Simulation summary

w-ZnO:Mg with Mg at 33.3% of cation sites, (0001) film under 0% biaxial strain, one quasirandom Zn₃₂Mg₁₆O₄₈ supercell, lowest of the unconstrained polarization-reversal paths found, 48 f.u. reversed / HSE06 on r2SCAN+rVV10 geometries (remark: not checked against measurements) / ferroelectric switching energy barrier: 52.3 meV per formula unit
Ce-substituted Pca2₁ HfO₂, 6.25% of cation sites, Hf₃₀Ce₂O₆₄ SQS (one configuration), (001) film strained biaxially by -2%, collective polarization reversal, o-t-o path / GGA-PBEsol (remark: not checked against measurements) / ferroelectric switching energy barrier: 66.5 meV per formula unit / energy difference between the reversed and initial states at fixed dopant positions: 2.9 meV per formula unit / switched charge density along c divided by two (P_s): 57.4 μC cm⁻²
Nd-substituted polar orthorhombic ZrO₂ with Nd on 6.25% of cation sites and 1.56% of the O sites vacant to compensate it, fully relaxed, one Zr₃₀Nd₂O₆₃ SQS, uniform switching through the tetragonal P4_2/nmc structure / LDA (remark: not checked against measurements) / ferroelectric switching energy barrier: 35.9 meV per formula unit / energy difference between the reversed and initial states at fixed dopant positions: 26.5 meV per formula unit / switched charge density along c divided by two (P_s): 48.4 μC cm⁻²
Ga-substituted polar orthorhombic Hf₀.₅Zr₀.₅O₂ with Ga on 12.5% of cation sites and 3.12% of the O sites vacant to compensate it, fully relaxed, one Hf₁₄Zr₁₄Ga₄O₆₂ SQS, uniform shift-across (SA) switching path through Pbcm, O passing through the cation planes / LDA (remark: not checked against measurements; includes an atom's hop to another site) / ferroelectric switching energy barrier: 133.8 meV per formula unit / energy difference between the reversed and initial states at fixed dopant positions: 17.6 meV per formula unit / switched charge density along c divided by two (P_s): 75.5 μC cm⁻²
wz-ZnO:Li,B with 16.7% Li and 16.7% B as percentages of all cation sites, stress-free, single Zn₃₂Li₈B₈O₄₈ special quasirandom structure, collective polarization reversal through the hexagonal-BN-like intermediate / r2SCAN+rVV10 (remark: not checked against measurements) / ferroelectric switching energy barrier: 156.2 meV per formula unit / energy difference between the reversed and initial states at fixed dopant positions: 16.3 meV per formula unit / switched charge density along c divided by two (P_s): 89.8 μC cm⁻²
Sr-substituted polar orthorhombic HfO₂ with Sr on 3.12% of cation sites and 1.56% of the O sites vacant to compensate it, Hf₃₁SrO₆₃ SQS (one configuration), (001) film strained biaxially by -1%, collective polarization reversal, o-t-o path / r2SCAN+rVV10 (remark: not checked against measurements; the tetragonal structure is distorted) / ferroelectric switching energy barrier: 75.4 meV per formula unit / energy difference between the reversed and initial states at fixed dopant positions: 34.3 meV per formula unit / switched charge density along c divided by two (P_s): 52.2 μC cm⁻²
w-GaN:Sc with Sc at 25% of cation sites, (0001) film, +3% biaxial strain, Ga₃₆Sc₁₂N₄₈ SQS cell, homogeneous polarization switching via the h-BN-like structure / r2SCAN+rVV10 (remark: not checked against measurements) / ferroelectric switching energy barrier: 237.3 meV per formula unit / energy difference between the reversed and initial states at fixed dopant positions: 2.7 meV per formula unit
w-AlN:Sc with Sc at 29.2% of cation sites, stress-free, single Al₃₄Sc₁₄N₄₈ special quasirandom structure, collective polarization reversal through the hexagonal-BN-like intermediate / r2SCAN+rVV10 (remark: not checked against measurements) / ferroelectric switching energy barrier: 102.2 meV per formula unit / energy difference between the reversed and initial states at fixed dopant positions: 2.4 meV per formula unit
Y-substituted polar orthorhombic ZrO₂ with Y on 6.25% of cation sites and 1.56% of the O sites vacant to compensate it, Zr₃₀Y₂O₆₃ SQS (one configuration), (001) film strained biaxially by +2%, collective polarization reversal, o-t-o path / GGA-PBEsol (remark: not checked against measurements; the tetragonal structure is no minimum here, so the path may pass by others) / ferroelectric switching energy barrier: 34.7 meV per formula unit / energy difference between the reversed and initial states at fixed dopant positions: 11.5 meV per formula unit / switched charge density along c divided by two (P_s): 42.1 μC cm⁻²
GaN in the B4 (wurtzite) structure, stress-free, uniform polarization reversal through the layered hexagonal structure / HSE06 on r2SCAN+rVV10 geometries (remark: not checked against measurements) / ferroelectric switching energy barrier: 489.7 meV per formula unit
Al-substituted polar orthorhombic HfO₂ with Al on 18.8% of cation sites and 4.69% of the O sites vacant to compensate it, σ = 0, Hf₂₆Al₆O₆₁ SQS (one configuration), lowest path found for P reversal of 32 f.u., no constraint on the path / GGA-PBEsol (remark: not checked against measurements; the polar phase is strongly distorted) / ferroelectric switching energy barrier: 7.8 meV per formula unit
wz-AlN:Zn,Ti with 25% Zn and 25% Ti as percentages of all cation sites, stress-free, single Al₂₄Zn₁₂Ti₁₂N₄₈ special quasirandom structure, collective polarization reversal through the hexagonal-BN-like intermediate / LDA (remark: not checked against measurements) / ferroelectric switching energy barrier: 82.5 meV per formula unit / energy difference between the reversed and initial states at fixed dopant positions: 5.4 meV per formula unit / switched charge density along c divided by two (P_s): 125.8 μC cm⁻²
wurtzite Ga0.75Sc0.25N with O on 6.25% of the anion sites and compensating vacancies on 2.08% of the cation sites, stress-free, one quasi-random Ga35Sc12N45O3 cell, uniform polarization reversal through the layered hexagonal structure / HSE06 on r2SCAN+rVV10 geometries (remark: not checked against measurements) / ferroelectric switching energy barrier: 253.7 meV per formula unit
La-substituted polar orthorhombic HfO₂ with La on 12.5% of cation sites and 3.12% of the O sites vacant to compensate it, σ = 0, Hf₂₈La₄O₆₂ SQS (one configuration), lowest path found for P reversal of 32 f.u., no constraint on the path / LDA (remark: not checked against measurements) / ferroelectric switching energy barrier: 92.1 meV per formula unit
Mg-substituted polar orthorhombic HfO₂ with Mg on 3.12% of cation sites and 1.56% of the O sites vacant to compensate it, (111) film under -3% biaxial strain, one quasirandom Hf₃₁MgO₆₃ supercell, lowest of the unconstrained polarization-reversal paths found, 32 f.u. reversed / GGA-PBEsol (remark: not checked against measurements; the path passes a structure below both polar states) / ferroelectric switching energy barrier: 23.2 meV per formula unit
polar o-ZrO₂ co-doped with cation-site Ga (6.25%) and anion-site F (3.12%), σ = 0, Zr₃₀Ga₂O₆₂F₂ SQS (one configuration), lowest path found for P reversal of 32 f.u., no constraint on the path / GGA-PBEsol (remark: not checked against measurements; its saddle is one of uniform reversal) / ferroelectric switching energy barrier: 33.3 meV per formula unit